Simulation summary

With LAK on r2SCAN geometries, we obtain for an O atom (bonded to 1 In and 2 Ga; 3.84 Å from the defect) at interstitial H (charge -1; as a hydroxyl; nearest metals Zn at 2.3 Å, In at 2.6 Å, Zn at 2.9 Å, In at 2.9 Å and Ga at 2.9 Å) in amorphous InGaZnO4 of low density (5.53 g/cm³) (remark: such values missed their lab check; a learned potential made the glass; metals trap two of the electrons, and in HSE06 such forms are almost never as stable as charge +1) a ¹⁷O quadrupole coupling constant (C_Q) of 5.56 MHz. With PBE0-D3(BJ), we obtain for the gas-phase reaction Ti(nPr)(OMe)3 → Ti(OMe)3 + nPr an enthalpy of bond dissociation at 298 K of 214.8 kJ mol⁻¹ and an entropy of reaction at 298 K and 1 bar of 219 J/(mol K). With rev-vdW-DF2, we obtain for the reaction Mo(C6H6)2* → Mo(cyclo[CCHCHCHCHCH])(C6H6)* + H* on Mo(110) precovered with 4.6 H per nm² (surface cell area 1.75 nm²) a r(C···H) of the scissile bond in the transition structure of 1.63 Å, a modulus of the imaginary harmonic frequency of the transition structure on a rigid slab of 1008 cm^-1, a net atomic Bader charges summed over the adsorbate in the transition state of -0.95 e and a ZPE correction to Ea,fwd of -0.17 eV. With transition-state theory on rev-vdW-DF2//r2SCAN+rVV10, we obtain for the reaction O-H* + Ru(chd)(CO)3 → O-Ru(CO)3(chd·H)* (Ru(chd)(CO)3 = tricarbonyl(1,3-cyclohexadiene)ruthenium) at a full inhibitor layer of (dimethylamino)trimethylsilane (bound by SiMe3(NMe2) + H* → SiC3H9* + C2H7N; 0.7 per nm²) on methyl-functionalized amorphous SiO₂ (model of SiOCH) with 2.8 Si-CH₃/nm² and 1.4 OH/nm² (1.45 nm² supercell, gas pressure 10 Pa) (remark: not checked against measurements; from a constrained structure, not a true saddle; one patch of a glass that a learned potential made; the final products' energy is unknown; the slab may have a lower form; with estimated vibrations) a log10 of the net turnover frequency in s⁻¹ at 150 °C, neglecting competing reactions of -43.5, a log10 of the net turnover frequency in s⁻¹ at 250 °C, neglecting competing reactions of -35.7 and a log10 of the net turnover frequency in s⁻¹ at 350 °C, neglecting competing reactions of -30.4. Calculations on a C atom (bonded to 3 H and Al, and to Si of the surface) of intact adsorbed AlHMe2 on bare Si(100) slab with p(2×2) dimer buckling (θ = 0.85 nm⁻²) with PBEsol ΔSCF on r2SCAN+rVV10 geometries (remark: not checked against measurements; at best metastable, as a reacted form is lower) yield a core-level C 1s binding-energy shift (relative to C bonded to 3 H and Al in gaseous AlHMe2) of 0.45 eV. Calculations on polar orthorhombic Hf₀.₅Zr₀.₅O₂ (space group Pca2_1) with 12.5% of the cations replaced by Al and 12.5% by Ta (zero stress, single Hf₁₂Zr₁₂Al₄Ta₄O₆₄ SQS, single domain, axis 1 ∥ long axis, axis 3 ∥ P (fluorite reference)) with DFT-PBEsol (remark: not checked against measurements) yield a piezoelectric coefficient e31 of -3.55 C/m2, a piezoelectric coefficient e32 of -2.19 C/m2, a piezoelectric coefficient e15 of -0.50 C/m2 and a piezoelectric coefficient e24 of 0.44 C/m2. With harmonic transition-state theory on r2SCAN+rVV10//rev-vdW-DF2, we obtain for CH₃C(CH₂)C(CH₂)(CH₃)O* → CH₃C(CH)C(CH₂)(CH₃)O* + H* on Ru(0001) (remark: the same calculation in rev-vdW-DF2 missed its lab check on barriers) a log10 of the forward rate constant in s⁻¹ at 200 °C of 9.8, a log10 of the forward rate constant in s⁻¹ at 300 °C of 10.4, a log10 of the forward rate constant in s⁻¹ at 400 °C of 10.8 and a common logarithm of the rate constant of the back reaction in s⁻¹ per site, at 300 °C and unit coverages of 5.5. Calculations on one N2 molecule in amorphous phase of HfO₂ (at the migration bottleneck of one glass model, centred 1.35 Å from the nearest atom before gas insertion, tightest contact 2.12 Å from guest N to host O) with transition-state theory on r2SCAN+rVV10 (remark: not checked against measurements; a learned potential made the glass; bonds of the glass change; for the intact gas, which may also react with the glass; the gas reacts beyond the saddle; a lower path may be missing; uncertain by an order of magnitude or more; a real film may be far more permeable) yield a log_10 of the 25 °C dilute-gas permeability through that cell, expressed in mol s⁻¹ m⁻¹ Pa⁻¹ of -121.8, a log_10 of the 200 °C dilute-gas permeability through that cell, expressed in mol s⁻¹ m⁻¹ Pa⁻¹ of -82.7 and a log_10 of the 400 °C dilute-gas permeability through that cell, expressed in mol s⁻¹ m⁻¹ Pa⁻¹ of -62.9. Calculations on the reaction Ru(chd)(CO)3 → Ru(chd)(CO)2* + CO (Ru(chd)(CO)3 = tricarbonyl(1,3-cyclohexadiene)ruthenium) at a full inhibitor layer of butanal (bound by butanal → C4H8O*; 0.9 per nm²) on a-Si₃N₄ slab terminated by NH₂ (4.3 nm⁻²) and NH (4.3 nm⁻²) (1.16 nm² supercell, gas pressure 10 Pa) with transition-state theory on ωB97M-V//r2SCAN+rVV10 (remark: not checked against measurements; its edge-sharing tetrahedra may be unusually reactive; one patch of a glass that a learned potential made; the slab has a lower form; with estimated vibrations) yield a kB T² d ln k_des/dT for the gaseous product at 250 °C of 0.15 eV and a log10 of the rate coefficient for desorption of the gaseous product in s⁻¹ at 250 °C of 12.5. Calculations on wurtzite Zn0.67Mg0.33O with Na on 4.17% of the cation sites and compensating vacancies on 2.08% of the O sites (stress-free, one quasi-random Zn30Mg16Na2O47 cell) with r2SCAN+rVV10 (remark: this method missed its lab check) yield an optical dielectric constant normal to the c-axis of 3.61 and an εzz^∞ (z ∥ c) of 3.68. With r2SCAN+rVV10, we obtain for the reaction O-H* + MoO2Br2 → O-MoOBr2(OH)* on amorphous Al₂O₃ with 7.2 OH per 100 Å² of surface (1.11 nm² supercell) (remark: one patch of a glass that a learned potential made; the slab has a lower form) a dTS(H–O) of the bond formed in the reaction of 1.06 Å, a dTS(Mo–O) of the bond formed in the reaction of 2.81 Å, a dTS(O–H) of the bond cleaved in the reaction of 1.45 Å and a lower bound on the imaginary frequency along the reaction coordinate at the transition state of 219 cm^-1. With HSE06 on r2SCAN geometries, we obtain for a Ga atom (bonded to 4 O; 2.46 Å from the defect) at an O vacancy holding two H (charge +2; as one H on metal and a hydroxyl; the missing O was bonded to 3 Ga; nearest metals Ga at 1.6 Å, Ga at 2.0 Å, Ga at 2.7 Å, Ga at 3.4 Å and Ga at 3.4 Å) in amorphous Ga-Zn oxide (Ga:Zn = 2:1) (remark: such values missed their lab check; a learned potential made the glass; includes a lasting rearrangement of the glass) a gallium-71 quadrupolar coupling C_Q of 21.7 MHz.